Relaxed structures from a DFT study of interstitial H near the interface of HfO2/SiO2 on Si0.75Ge0.25(001) strained to Si

They can include metastable forms and reference structures, such as a clean host or a free molecule. Learned potentials proposed many of the starting structures, and made any amorphous part.

A periodic cell (Ge44H9Hf66O260Si200, net moment 1 μB), relaxed in HSE06:
579
Lattice="10.8885 10.8885 0 -10.8885 10.8885 0 1.0626 -0.3853 38.1647" pbc="T T T"
O -2.558 8.118 0.147
O -8.033 13.634 0.096
O 2.855 13.634 0.095
O -2.559 19.006 0.148
Si -1.402 9.258 0.212
Si -6.836 14.735 0.236
Si 4.054 14.734 0.233
Si -1.402 20.145 0.213
Si 1.606 1.732 0.335
Si 2.009 7.051 0.298
Si -6.807 9.376 0.286
Si 4.083 9.376 0.287
Si 1.607 12.62 0.336
Si 2.009 17.939 0.296
Si -3.671 6.971 0.41
Si -3.672 17.86 0.412
Si -1.741 3.548 0.495
Si -3.386 12.674 0.506
Si 7.505 12.673 0.499
Si -1.744 14.439 0.503
Si 0.259 8.128 1.508
Ge -8.05 10.93 1.548
Ge 2.839 10.93 1.548
Si 0.258 19.016 1.508
Si 3.07 5.49 1.643
Ge -5.289 8.17 1.638
Ge 5.599 8.171 1.641
Si -2.372 10.922 1.645
Si 8.517 10.922 1.643
Si 5.685 13.648 1.617
Si -5.205 13.652 1.625
Si 3.071 16.378 1.641
Ge -2.569 5.371 1.733
Ge -2.574 16.261 1.742
Ge 0.073 2.742 1.769
Ge 0.074 13.63 1.77
Si -6.583 12.244 2.939
Si 4.308 12.244 2.936
Ge 1.56 4.198 3.002
Si -1.062 6.769 2.954
Si -9.36 9.511 2.972
Si 1.53 9.511 2.973
Ge -3.864 9.598 2.98
Ge 7.025 9.6 2.98
Ge 1.562 15.087 3.001
Si -1.063 17.66 2.957
Si -3.961 4.077 3.129
Si -6.545 6.787 3.106
Si 4.342 6.788 3.109
Si -3.967 14.97 3.141
Si -1.114 1.275 3.174
Si -1.113 12.164 3.175
Ge -2.471 8.135 4.342
Ge -2.472 19.028 4.344
Si -2.534 2.7 4.421
Si 0.204 5.492 4.44
Si -7.968 8.186 4.364
Si 2.92 8.186 4.369
Si -5.27 10.916 4.378
Si 5.62 10.918 4.38
Ge -7.948 13.606 4.354
Si -2.534 13.589 4.423
Ge 2.945 13.605 4.351
Si 0.206 16.381 4.438
Si -5.225 5.453 4.503
Si -10.621 10.828 4.469
Si 0.27 10.827 4.47
Si -5.233 16.348 4.517
Si 1.573 6.84 5.748
Si -3.904 12.241 5.746
Si 6.986 12.245 5.747
Si 1.576 17.73 5.746
Si -1.15 4.077 5.777
Si 4.266 4.088 5.778
Si -3.835 6.802 5.812
Si -6.598 9.53 5.763
Si -1.134 9.498 5.763
Si 4.292 9.534 5.766
Si -9.293 12.238 5.799
Si 1.602 12.238 5.797
Si -1.147 14.968 5.776
Si 4.279 14.974 5.769
Si -3.837 17.704 5.82
Si -1.135 20.391 5.766
Si -5.222 8.165 7.144
Ge -2.52 10.87 7.12
Ge 8.368 10.878 7.125
Ge -5.269 13.59 7.138
Si 0.224 13.605 7.148
Ge 5.622 13.59 7.144
Ge 2.93 16.355 7.136
Si 0.216 2.714 7.154
Si -2.473 5.45 7.172
Ge 2.911 5.464 7.152
Ge 0.19 8.132 7.169
Si 5.668 8.182 7.16
Si -7.918 10.912 7.162
Si 2.974 10.914 7.166
Si -2.472 16.345 7.168
Ge 0.192 19.023 7.166
Si -1.141 1.351 8.519
Ge -3.883 4.1 8.545
Si 1.549 4.087 8.537
Si -6.561 6.802 8.531
Si 4.326 6.802 8.528
Si -3.867 9.497 8.527
Si 7.019 9.527 8.547
Ge -9.314 9.554 8.543
Ge 1.575 9.553 8.541
Si -1.138 12.238 8.504
Ge -3.883 14.991 8.532
Si 1.576 14.977 8.514
Si -1.156 6.778 8.592
Si -6.587 12.238 8.575
Si 4.303 12.241 8.585
Si -1.153 17.67 8.589
Si 2.952 2.776 9.888
Si 0.216 5.426 9.943
Si -5.255 5.454 9.939
Si 5.634 5.452 9.93
Si -2.522 8.165 9.931
Ge 2.973 8.155 9.946
Si 8.369 8.178 9.926
Si -5.186 10.866 9.89
Si 0.152 10.878 9.905
Si 5.702 10.896 9.932
Si 11.042 10.877 9.913
Ge -2.516 13.563 9.929
Si 2.954 13.666 9.892
Si 0.252 16.318 9.906
Ge -7.916 8.157 9.951
Ge 8.368 13.561 9.953
Si 1.561 1.383 11.126
Si 1.555 12.272 11.123
Si -1.133 14.979 11.218
Si -1.177 4.096 11.277
Si 4.312 4.097 11.341
Si -3.903 6.817 11.271
Si 1.572 6.785 11.318
Si 6.982 6.829 11.251
Si -6.504 9.545 11.275
Si -1.189 9.526 11.34
Si 4.382 9.537 11.28
Si -3.875 12.17 11.338
Si 4.312 14.987 11.348
Si 1.569 17.677 11.322
Si 9.7 9.526 11.351
Si 7.011 12.203 11.405
Ge 0.176 2.641 12.543
Ge -7.912 10.99 12.502
Ge 2.966 10.981 12.495
Ge 0.165 13.525 12.542
Ge -2.474 16.386 12.576
Ge -2.556 5.462 12.674
Si 2.979 5.513 12.704
Ge -5.204 8.172 12.741
Si 0.211 8.159 12.666
Ge 5.685 8.164 12.745
Si -5.216 13.547 12.672
Si 2.982 16.407 12.7
Si 0.213 19.054 12.683
Si -2.548 10.842 12.79
Si 8.344 10.83 12.817
Si 5.664 13.605 12.753
Si -3.648 14.785 13.827
Ge 1.565 4.061 13.886
Si -9.238 9.593 13.863
Si 1.644 9.579 13.851
Ge 1.568 14.94 13.87
Si -1.15 6.834 14.059
Si -6.58 12.221 14.072
Si -1.103 12.158 14.068
Si 4.29 12.21 14.066
Si 9.772 12.196 14.065
Si 6.981 14.984 14.14
Si -1.145 17.709 14.068
Si 4.192 6.942 14.178
Si 4.231 17.794 14.184
Ge -3.855 9.502 14.335
Ge 7.024 9.471 14.355
Si 2.666 2.512 15.241
Si 0.016 5.199 15.219
Si 2.634 13.369 15.227
Si 0.024 16.066 15.216
Si 0.567 0.189 15.288
Si -2.191 2.961 15.309
Si -7.639 8.767 15.349
Si 3.238 8.788 15.34
Si 0.558 11.031 15.281
Si -2.15 13.808 15.299
H -5.106 15.324 15.316
Si -5.049 5.744 15.44
Si -5.829 10.408 15.385
Si 5.054 10.409 15.384
Si 8.194 7.728 15.615
Si -2.64 7.811 15.615
O 1.596 1.379 15.732
Si 5.587 5.869 15.696
O 1.571 12.234 15.721
O -1.085 4.09 15.779
O 7.053 6.574 15.808
O -1.068 14.953 15.782
O -3.824 6.728 15.883
H 0.774 5.808 16.331
H 0.779 16.682 16.326
O 3.08 3.318 16.594
O 8.141 13.093 16.646
O -2.829 13.15 16.632
O 3.033 14.17 16.578
O 0.298 10.227 16.69
O 0.305 21.154 16.691
O 2.474 8.658 16.817
H -5.578 10.831 16.793
H 5.299 10.833 16.792
O 2.46 19.541 16.818
O 5.124 16.26 16.856
O -1.987 8.059 17.105
O -2.074 18.892 17.118
O 4.959 5.84 17.198
Si 1.27 9.358 17.673
Si 1.258 20.257 17.667
O -4.481 14.62 17.954
Si 2.574 3.373 18.131
Si -3.135 13.713 18.119
Si 2.56 14.262 18.119
O 6.442 14.404 18.085
O 1.049 3.962 18.227
O -0.855 5.902 18.158
Si 7.84 13.592 18.154
O 1.032 14.849 18.232
O -0.848 16.806 18.158
Si -1.102 7.49 18.347
Si 5.293 15.522 18.273
O 0.278 19.161 18.338
Si 5.235 4.774 18.379
O 0.329 8.239 18.364
Si -1.137 18.383 18.352
O -1.686 3.468 18.634
O -1.736 14.405 18.61
O -8.239 12.775 18.731
O 3.782 4.208 18.847
Si -0.403 4.478 18.801
O -8.949 10.252 18.841
O 1.937 10.266 18.834
O 2.652 12.792 18.755
O 3.796 15.109 18.775
Si -0.423 15.374 18.794
O 7.468 12.359 19.104
O -3.578 12.536 19.124
O -4.966 5.568 19.439
O 5.907 5.573 19.598
Si -8.849 11.636 19.68
Si 2.038 11.641 19.686
O -1.887 7.739 19.771
O -1.89 18.629 19.797
O 0.537 1.257 20.048
O -4.267 10.15 20.116
O 6.65 10.064 20.143
O 0.54 12.154 20.062
O -0.189 4.709 20.373
Si 7.514 11.427 20.409
Si -3.43 11.533 20.379
O -0.213 15.595 20.368
O -1.828 11.251 20.533
O 9.104 11.137 20.627
Si -4.524 5.202 20.955
O -7.988 11.476 21.031
O 2.901 11.461 21.033
Si -4.524 16.058 21.086
Si -0.518 1.027 21.222
O -3.083 4.551 21.245
Si -0.55 11.944 21.207
O -3.082 15.406 21.323
Si -1.7 7.989 21.364
Hf -4.898 8.833 21.428
Si -1.706 18.877 21.393
Hf 5.985 8.792 21.474
O -4.528 6.678 21.648
O 5.264 15.064 21.595
O -0.53 8.946 21.726
O -5.625 15.019 21.687
O 6.362 6.654 21.757
O 7.041 12.102 21.788
O -3.863 12.152 21.797
O 3.241 16.662 21.828
O -0.538 19.831 21.772
O 3.245 5.763 21.853
Hf -1.194 4.464 21.987
O -6.73 8.244 22.045
Hf -1.179 15.368 22.007
O -0.872 2.412 22.062
O 4.139 8.233 22.058
O -0.87 13.323 22.07
O -1.583 6.584 22.224
O -3.046 8.576 22.167
O 7.842 8.568 22.213
O -1.589 17.471 22.249
O 1.543 7.706 22.317
O 2.844 14.046 22.335
O 1.56 18.611 22.302
O 2.812 3.16 22.36
Si 3.857 4.37 22.399
Si 3.875 15.271 22.356
O 0.142 0.28 22.501
Si 3.002 7.194 22.547
O 0.056 11.161 22.493
Si 3.018 18.092 22.529
O -5.471 10.267 22.732
O 5.398 10.261 22.742
Hf -7.781 11.932 22.946
Hf 3.124 11.929 22.938
O 0.368 4.811 23.313
Hf 0.673 9.243 23.277
O 0.384 15.713 23.321
Hf 0.691 20.125 23.29
O -8.302 9.965 23.446
O 2.564 9.969 23.441
Hf -3.331 6.642 23.471
Hf -3.313 17.542 23.535
Hf 6.566 11.742 23.684
Hf -4.33 11.758 23.684
O -6.027 12.832 23.742
O 4.879 12.831 23.738
O 1.561 1.818 23.901
O 1.556 12.708 23.857
O 3.81 4.607 24.047
O -4.433 5.019 23.981
O 3.825 15.501 24.009
O -4.428 15.91 24.013
Hf -0.472 1.542 24.119
O -2.053 4.873 24.099
Hf -0.477 12.434 24.114
O -2.042 15.77 24.14
O 3.332 7.22 24.217
O -5.015 7.614 24.213
O 5.867 7.623 24.25
O -2.502 12.882 24.169
O 8.387 12.879 24.159
O 3.345 18.109 24.201
Hf -6.447 9.199 24.281
Hf 4.425 9.202 24.296
Hf 1.832 14.718 24.335
Hf 1.811 3.833 24.355
O 0.553 7.84 24.814
O 0.575 18.717 24.82
Hf -0.486 6.046 24.883
O -2.182 7.446 24.934
O -0.258 10.614 24.898
O 10.62 10.609 24.899
Hf -0.467 16.926 24.915
O -2.152 18.351 24.976
O -4.684 10.168 25.052
O 6.205 10.165 25.056
Hf 5.031 16.813 25.15
Hf 5.027 5.927 25.173
O -7.196 11.228 25.232
O 3.696 11.22 25.224
Hf -3.404 14.506 25.192
Hf 7.484 14.504 25.174
O 0.091 3.066 25.429
O 0.107 13.959 25.418
O 1.35 5.494 25.621
O 1.373 16.372 25.628
O -4.336 12.578 25.689
O 6.564 12.571 25.689
Hf -6.372 13.085 25.873
Hf 4.528 13.078 25.868
O 2.701 13.889 26.044
O 2.69 3.008 26.067
O -5.32 14.903 26.113
O 5.571 14.899 26.086
Hf 2.134 7.323 26.172
O -7.187 8.78 26.181
O 3.69 8.78 26.193
Hf 2.154 18.209 26.172
O -4.202 6.268 26.491
O 6.693 6.267 26.504
O 3.732 6.036 26.679
O -2.296 9.77 26.678
O 8.596 9.771 26.697
O 3.749 16.919 26.671
O -1.123 6.003 26.76
O -1.104 16.885 26.789
Hf -2.603 7.582 26.937
Hf -0.377 10.429 26.949
Hf -4.079 10.646 26.915
Hf 6.811 10.644 26.918
O 1.444 0.77 27.021
Hf 8.291 7.586 26.968
O 1.264 9.123 27.035
Hf 10.518 10.426 26.954
O 1.443 11.663 27.019
O 1.271 20.006 27.035
O -2.917 3.754 27.069
Hf -7.88 10.471 27.071
Hf 3.005 10.474 27.076
O -2.914 14.643 27.084
O -0.971 1.453 27.209
O -0.972 12.347 27.199
Hf 0.923 2.708 27.331
Hf 0.924 13.601 27.318
O -6.208 11.788 27.51
O 4.681 11.783 27.506
O -4.397 8.824 27.72
O 6.493 8.821 27.726
Hf -4.388 4.918 28.058
Hf -4.389 15.805 28.074
O 1.921 6.902 28.231
O -0.929 7.935 28.178
O 1.938 17.79 28.229
O -0.926 18.823 28.199
O -3.638 12.026 28.342
O 7.247 12.029 28.344
O -0.518 3.915 28.361
O -0.512 14.797 28.369
O 2.227 3.789 28.486
Hf -2.025 13.382 28.545
Hf 8.859 13.387 28.54
O 2.234 14.668 28.476
O -5.994 14.568 28.645
O 4.899 14.564 28.624
Hf 3.361 5.473 28.658
O -2.876 6.174 28.707
Hf 3.368 16.354 28.652
O -2.874 17.059 28.723
Hf -0.945 5.859 28.903
Hf -0.941 16.739 28.921
O -5.681 6.393 29.009
O 5.204 6.397 29.011
O -8.124 9.713 29.034
O 2.757 9.717 29.035
O -0.282 10.329 29.03
O 10.619 10.326 29.033
Hf 0.815 8.511 29.137
Hf 0.827 19.394 29.14
Hf -5.303 12.767 29.366
Hf 5.585 12.769 29.363
O 0.915 1.868 29.519
O 0.909 12.753 29.521
Hf -5.127 8.331 29.552
Hf 5.757 8.333 29.555
O -3.6 14.348 29.576
O 7.287 14.353 29.57
O -5.492 10.48 29.809
O 5.393 10.48 29.808
O -7.167 12.391 30.06
O 3.72 12.393 30.056
O 0.159 6.936 30.272
O 0.177 17.816 30.276
Hf 2.351 2.968 30.363
O -1.632 12.753 30.433
O 9.259 12.755 30.426
Hf 2.346 13.854 30.36
O 2.883 5.105 30.541
O -3.516 8.213 30.536
O 7.371 8.213 30.535
O 2.885 15.986 30.534
Hf -7.287 10.361 30.683
Hf 3.598 10.363 30.684
Hf -0.006 11.369 30.744
Hf 10.887 11.37 30.743
O -1.353 4.639 30.916
O -1.352 15.529 30.921
O 0.89 9.353 31.045
O 0.898 20.24 31.046
O -6.481 8.477 31.056
O 4.402 8.479 31.058
O -5.039 13.373 31.408
O 5.848 13.375 31.403
Hf -2.967 14.119 31.565
Hf 7.923 14.121 31.559
O 1.94 0.837 31.761
O 1.058 3.677 31.825
O 1.939 11.727 31.76
O 1.058 14.567 31.825
Si -0.311 4.484 32.128
Si -3.181 8.402 32.102
Si 7.71 8.402 32.099
Si -0.31 15.373 32.134
O 3.507 3.382 32.221
O -3.82 4.915 32.243
O 3.505 14.268 32.219
O -3.821 15.803 32.246
Hf 0.265 7.856 32.302
Hf 0.269 18.744 32.303
O 2.391 7.206 32.423
O -1.724 7.84 32.361
O -1.015 10.977 32.439
O 9.875 10.979 32.434
O 2.395 18.093 32.42
O -1.72 18.729 32.355
O -3.429 9.945 32.484
O 7.462 9.945 32.48
Hf 2.51 5.179 32.619
Hf 2.513 16.067 32.616
Si -6.065 13.478 32.675
Si 4.823 13.478 32.671
O 0.347 5.802 32.773
O -3.079 12.586 32.801
O 7.81 12.587 32.793
O 0.349 16.69 32.779
O -4.387 7.583 32.915
O 6.506 7.583 32.915
O -7.679 9.831 32.86
O 3.206 9.832 32.861
O -6.645 12 33.039
O 4.244 11.998 33.035
O 4.729 5.947 33.105
Hf -6.835 7.944 33.122
Hf 4.049 7.945 33.125
Si -2.482 11.127 33.09
Si 8.407 11.128 33.084
Si -8.151 11.352 33.149
Si 2.737 11.354 33.149
O 4.729 16.833 33.102
O -1.118 3.573 33.236
O -1.117 14.46 33.24
Si -4.512 5.933 33.251
Si 6.377 5.935 33.252
O -5.464 14.188 34.013
O 5.425 14.186 34.01
O 0.295 8.702 34.096
O 0.296 19.591 34.097
O 1.916 0.772 34.465
O 1.914 11.663 34.464
O 2.439 5.189 34.579
O 2.442 16.076 34.576
O -3.702 5.835 34.662
O -2.626 10.939 34.711
O 8.264 10.941 34.705
O -3.702 16.724 34.664
Si -0.906 3.416 34.895
Si -0.906 14.304 34.899
O 3.416 7.598 34.98
O 3.419 18.485 34.977
O 0.621 2.868 35.237
O 0.621 13.758 35.242
O -1.262 4.89 35.436
O -1.626 7.446 35.408
O -2.091 13.368 35.432
O 8.797 13.369 35.428
O -1.263 15.778 35.439
O -1.625 18.334 35.409
O 3.485 2.516 35.493
Si -0.132 8.12 35.529
O 3.486 13.404 35.492
Si -5.779 13.662 35.539
Si 5.11 13.661 35.536
Si -0.13 19.007 35.528
Si 1.954 1.939 35.597
Si -2.402 6.044 35.623
Si 2.442 6.436 35.601
Si 1.955 12.829 35.598
Si -2.403 16.933 35.626
Si 2.444 17.323 35.598
Si -3.083 12.11 35.722
Si 7.806 12.11 35.718
O -4.693 12.438 35.664
O 6.196 12.437 35.662
O 0.937 6.965 35.883
O 0.939 17.851 35.88
O -0.073 9.187 36.782
O -5.446 14.648 36.795
O 5.443 14.647 36.792
O -0.072 20.073 36.783
O 1.87 1.238 37.052
O 2.844 5.859 37.069
O -3.021 5.974 37.12
O 1.871 12.126 37.052
O 2.846 16.747 37.066
O -3.021 16.863 37.123
H -5.095 9.563 37.243
H 5.796 9.562 37.244
O -2.777 11.647 37.228
O 8.115 11.644 37.222
H -0.185 3.598 37.342
H -0.192 14.493 37.349
O -6.857 7.894 37.981
O 4.033 7.893 37.981
